DFT results

formula; space group; system; functional; remark; result
Al2PN; Amm2, #38; -; rev-vdW-DF2; -; "lowest optical-branch frequency at the BZ center (negative for an imaginary mode) -227.0 1/cm; optical absorption threshold at 10 per micron 2.286 eV; optical reflectivity at a wavelength of 589 nm 29.06 %; index of refraction at 589 nm 3.287; optical extinction coefficient at a wavelength of 589 nm 0.395; index of refraction at 193 nm 1.775"
HgGaTe2; I4/mcm, #140; -; PET-MAD-S 1.6 (machine-learned potential); -; lowest optical-branch frequency at the BZ center (negative for an imaginary mode) -27.56 1/cm
C5H5BrNO4Re; P-1; at 2 GPa; r2SCAN+D3(BJ); -; lowest optical-branch frequency at the BZ center (negative for an imaginary mode) 29.03 1/cm
LaCdPS; R-3m, #166; -; PBEsol; -; lowest optical-branch frequency at the BZ center (negative for an imaginary mode) 52.88 1/cm
Co3Zn4; R-3m, #166; -; SevenNet-l3i5 (machine-learned potential); -; lowest optical-branch frequency at the BZ center (negative for an imaginary mode) 63.20 1/cm
NbTiW4CN5; Pm, #6; -; MACE-MPA-0 (machine-learned potential); -; lowest optical-branch frequency at the BZ center (negative for an imaginary mode) 96.17 1/cm
CIN; Pmmn, #59; at p = 1.5 GPa; PET-OMat-S+D3(BJ) (machine-learned potential); doubtful: it relaxed to a cell whose proportions differ from the given one's by over 8%; lowest optical-branch frequency at the BZ center (negative for an imaginary mode) 65.54 1/cm
CO2; P4_2/mnm, #136; at p = 4 GPa; r2SCAN+D3(BJ); -; lowest optical-branch frequency at the BZ center (negative for an imaginary mode) 145.9 1/cm